First-principles data

Crystal; Space group; Case; Functional; Remark; Result
SrPt3Cu2; P6/mmm; -; HSE06; doubtful; density of states within about 0.2 eV of the Fermi level 0.235 states/eV per atom
Cs2CuPbF6; Fm-3m, No. 225; on the lattice of Cs2AgPbF6; AM05+U+SOC; -; "density of states within about 0.2 eV of the Fermi level 0.369 states/eV per atom; largest spin moment on one atom 0.669 μB; largest orbital moment on one atom, in size 0.117 μB"
tantalum(IV) fluoride; I4/mmm, No. 139; -1% biaxial strain in the (001) plane; vdW-DF3-opt1; -; "density of states within about 0.2 eV of the Fermi level 0.576 states/eV per atom; energy relative to the unstrained cell 2.934 meV/atom; mean in-plane stress, positive in tension -3.732 GPa"
PdPt2Sb2; R-3m, No. 166; +1% uniaxial strain along [1-100]; r2SCAN-L; -; density of states within about 0.2 eV of the Fermi level 0.379 states/eV per atom
WAgGa2; P4/mmm, No. 123; -; SCAN; -; density of states within about 0.2 eV of the Fermi level 0.342 states/eV per atom
Ru2RhNiAl4; Pmm2, No. 25; -3% uniaxial strain along [100], other dimensions held; vdW-DF2; doubtful: the average over energy may be far from the value at the Fermi level itself, and can even change the other way; density of states within about 0.2 eV of the Fermi level 0.242 states/eV per atom
Ba2CaTaSe6; C2/m, No. 12; -; PBEsol; -; "density of states within about 0.2 eV of the Fermi level 0.324 states/eV per atom; shear modulus (Hill average) 17.56 GPa; Young's modulus (Hill average) 46.90 GPa; Poisson's ratio (Hill average) 0.335; longitudinal speed of sound in a polycrystal 3.506 km/s; transverse speed of sound in a polycrystal 1.745 km/s"
TiRhCuAl; F-43m, No. 216; -; r²SCAN; -; "density of states within about 0.2 eV of the Fermi level 0.748 states/eV per atom; mean Fermi velocity 3.079 10⁵ m/s; Drude plasma energy (mean over directions) 3.898 eV; resistivity times mean free path, ρλ (mean over directions) 10.75 10⁻¹⁶ Ω m²"
NbAu3; P4/nmm, No. 129; -; r2SCAN+SOC; -; density of states within about 0.2 eV of the Fermi level 0.721 states/eV per atom
theta-tantalum mononitride; -; +1.5% biaxial strain in the (10-10) plane; MS-B86bl; -; "density of states within about 0.2 eV of the Fermi level 0.029 states/eV per atom; energy relative to the unstrained cell 11.61 meV/atom; mean in-plane stress, positive in tension 11.33 GPa"
TiZrTaSe6; P3m1, No. 156; +0.75% biaxial strain in the (0001) plane; r2SCAN-L; -; density of states within about 0.2 eV of the Fermi level 0.396 states/eV per atom
B2 NiAl; Pm-3m; +2% uniaxial strain along [110]; PBEsol; -; "density of states within about 0.2 eV of the Fermi level 0.421 states/eV per atom; mean Fermi velocity 6.916 10⁵ m/s; energy relative to the unstrained cell 3.708 meV/atom; uniaxial stress, positive in tension 4.929 GPa"
MgMn2NAs; Cmcm, No. 63; -; HSE06; doubtful: a missing or small moment may come from starting with too little spin, or none; density of states within about 0.2 eV of the Fermi level 0.438 states/eV per atom
PdAu2Zn2; R-3m, No. 166; -1.5% biaxial strain in the (0001) plane, other dimensions held; LDA; -; density of states within about 0.2 eV of the Fermi level 0.211 states/eV per atom
Sc3As2S; Immm, No. 71; at 20 GPa; r²SCAN; -; density of states within about 0.2 eV of the Fermi level 0.243 states/eV per atom
silver monofluoride; P6_3/mmc, No. 194; +1.2% biaxial strain in the (0001) plane; LDA; doubtful: it relaxed to a cell whose proportions differ from the given one's by over 8%; "density of states within about 0.2 eV of the Fermi level 0.321 states/eV per atom; mean Fermi velocity 1.478 10⁵ m/s; energy relative to the unstrained cell 0.622 meV/atom; mean in-plane stress, positive in tension 0.981 GPa"
WNbSi2; P4mm, No. 99; -; PBEsol; -; "density of states within about 0.2 eV of the Fermi level 0.420 states/eV per atom; mean Fermi velocity 4.139 10⁵ m/s; shear modulus (Hill average) 125.8 GPa; Young's modulus (Hill average) 316.2 GPa; elastic constant C11 325.1 GPa; elastic constant C12 134.7 GPa"
HfCu; P4/nmm, No. 129; on the lattice of HfPd; PBEsol; -; "density of states within about 0.2 eV of the Fermi level 0.558 states/eV per atom; mean Fermi velocity 4.485 10⁵ m/s"
Mg3Ti4Al; P4/mmm, No. 123; -; HSE06; -; density of states within about 0.2 eV of the Fermi level 0.468 states/eV per atom
TaVRu2; P4/mmm, No. 123; on the lattice of ZrVRu2; PBEsol; -; "density of states within about 0.2 eV of the Fermi level 1.431 states/eV per atom; mean Fermi velocity 2.566 10⁵ m/s; spin polarisation near the Fermi level 64.32 %; largest spin moment on one atom 1.119 μB"
HfRhAu2; P4/mmm, No. 123; -; LDA; -; "density of states within about 0.2 eV of the Fermi level 0.841 states/eV per atom; mean Fermi velocity 2.697 10⁵ m/s"
In3AlAsSb3; P3m1, No. 156; -; r2SCAN+SOC; -; density of states within about 0.2 eV of the Fermi level 0.018 states/eV per atom
ScZrRuAu; P4mm, No. 99; on the lattice of ScZrRuRh; HSE12; -; density of states within about 0.2 eV of the Fermi level 0.412 states/eV per atom
germanium ditelluride; I4/mmm, No. 139; on the lattice of SnTe2; LDA; -; density of states within about 0.2 eV of the Fermi level 0.523 states/eV per atom